At the transition-state theory on rev-vdW-DF2//r2SCAN+rVV10 level, the reaction [C6H5N]H* + MoOF4 → [C6H5N]MoOF3* + HF at a full inhibitor layer of aniline (bound by aniline → C6H6N* + ½ H2; 2.6 per nm²) on clean (110) surface of molybdenum (1.54 nm² cell, gas at 10 Pa) (remark: not checked against measurements; each molecule is taken to wait as the bound ion; with estimated vibrations) shows a log10 of the reverse rate constant in s⁻¹ (400 °C) of 3.5, a Arrhenius activation energy of desorption of the gaseous product (400 °C) of 0.49 eV, a log10 of the rate constant of desorption of the gaseous product in s⁻¹ (400 °C) of 11.8 and a log10 of the reaction probability per collision (400 °C) of -8.3.

According to r2SCAN+rVV10, a free-standing ZrO2 slab (parent phase: tetragonal P42/nmc, orientation: (100), cation layers: 10) (indexed on a 3.6 × 3.6 × 5.2 Å cell, bare) (remark: not checked against measurements; it may have no barrier to the lower form; only metastable; the k-mesh can miss a band edge) has an electron affinity (from the bulk band edge, mean of both faces) of 2.42 eV.

According to HSE06-D3(BJ)//r2SCAN+rVV10 with a ωB97M-V cluster correction, the reaction O-WCl4* + AlMe3 → O-WMeCl3* + AlMe2Cl (ligand swap with a co-reactant; following O-H* + WCl5 → O-WCl4* + HCl; the grafted W is bonded to one O and one OH of the surface) on α-cristobalite SiO2(101) with 4.9 single silanols per nm² (1.63 nm² cell) (remark: not checked against measurements) has an activation barrier (from the adsorbed state) of -0.03 eV, a transition-state energy (relative to the separated reactants) of -1.15 eV, a reverse barrier (from the adsorbed products) of 0.96 eV and an overall barrier (largest rise from any state to a later one, desorption included) of 1.37 eV.

At the PBE0-D3(BJ) on r2SCAN+rVV10 geometries level, the reaction Si-H + HF → Si-F + H2 of one molecule with one Si-H bond in hydrogenated amorphous silicon carbonitride (SiCN:H) with 21% H (modelled as Si46N32C26H28) (at one 1.49 Å bond picked for a low transition state, with the attacked Si bonded to 1 H, 1 N and 2 C, and the leaving H to 1 Si) (remark: the glass is a bond-switching model; this glass's gap and easiest reactions may be those of defects; the highest of 2 saddles; a higher saddle may lie on the way) shows a calculated gap of the cell at Γ (at the transition state) of 4.91 eV.

According to r2SCAN meta-GGA, Va_Mg-mediated Na_Mg diffusion in MgO (space group Fm-3m) (path: the lowest for long-range travel, charge -3) (remark: the pair may not be bound; a rival form or path lies close; not checked against measurements) has a migration volume (positive if pressure raises the barrier) of 3.8 Å³, a slope of the migration barrier with tensile biaxial strain in the (001) plane (minimum over orientations) of -152 meV/%, a slope of the migration barrier with tensile biaxial strain in the (001) plane (maximum over orientations) of -6 meV/%, a slope of the migration barrier with tensile strain under uniaxial stress along [110] (minimum over orientations) of -166 meV/% and a slope of the migration barrier with tensile strain under uniaxial stress along [110] (maximum over orientations) of 22 meV/%.

According to ωB97M-V with measured sublimation enthalpies and rev-vdW-DF2's formation energy of the solid, the reaction WBr5(g) + 9/4 Si2H6(g) → WSi2(s) + 5/2 SiBr2(g) + 27/4 H2(g) (remark: this method missed its lab check) has a reaction enthalpy at 298 K of -2.11 eV.

At the r2SCAN meta-GGA level, an In atom (bonded to 5 O; 3.41 Å from the defect) at interstitial H (charge -1; as H on metal; nearest metals In at 1.9 Å, In at 2.2 Å, In at 2.5 Å, In at 3.4 Å and In at 3.6 Å) in non-crystalline In–Ga–Zn oxide with [In]:[Ga]:[Zn] = 10:1:1 (remark: such values missed their lab check, which had only other elements; a learned potential made the glass; usually not the lowest form at this charge; includes a lasting rearrangement of the glass) shows a quadrupole coupling C_Q of ¹¹⁵In of 248 MHz and a field-gradient asymmetry η of 0.67.

According to HSE06 on r2SCAN geometries, an O atom (bonded to 2 Ga and 1 Zn; 3.24 Å from the defect) at interstitial H (charge +1; as a hydroxyl; nearest metals Zn at 2.6 Å, In at 2.6 Å, In at 2.7 Å, Ga at 3.3 Å and Ga at 3.6 Å) in low-density non-crystalline InGaZnO4 (mass density 4.75 g/cm³) (remark: such values missed their lab check; a learned potential made the glass; includes a lasting rearrangement of the glass) has a quadrupole coupling C_Q of ¹⁷O of 6.05 MHz.

According to PBEsol + Boltzmann transport with a constant mean free path, CaPdIn (space group Pnma) (r2SCAN structure, axes b < a < c) (remark: the same calculation in r2SCAN missed its lab check; a component's sign depends on the scattering that is assumed; so anisotropic that a polycrystal's value can lie far from the mean) has an ordinary weak-field Hall coefficient at 295 K (negative if electron-like) (field along a) of 3.55 ×10⁻¹⁰ m³/C, an ordinary weak-field Hall coefficient at 295 K (negative if electron-like) (field along b) of -0.259 ×10⁻¹⁰ m³/C, an ordinary weak-field Hall coefficient at 295 K (negative if electron-like) (field along c) of 2.33 ×10⁻¹⁰ m³/C and an ordinary weak-field Hall coefficient at 295 K (negative if electron-like) (averaged over directions) of 1.87 ×10⁻¹⁰ m³/C.

According to scalar-relativistic r2SCAN, an isolated pair of neutral Rb and Cd atoms (lowest electronic state found, the interaction energy over the bare nuclei's repulsion) (remark: not checked against measurements) has a screening function (3.5 Å apart) of -9.45e-06.

At the optB88-vdW//rev-vdW-DF2 level, SiH2Cl_ads → SiHCl_ads + H_ads on silicon-terminated Mo3Si(110) (remark: the same calculation in rev-vdW-DF2 missed its lab check) shows an activation barrier from the adsorbed reactant of 0.22 eV.

According to r2SCAN+rVV10, the reaction Cl* + SiH4 → H* + SiH3Cl on Si0.5Ge0.5(100)-(2×1):Cl (1 Cl per dimer atom) (1.22 nm² cell) (remark: not checked against measurements; one random arrangement of the alloy) has a reaction energy (from the separated reactants to the adsorbed products) of -0.21 eV and a reaction energy (from the separated reactants to the separated products) of -0.24 eV.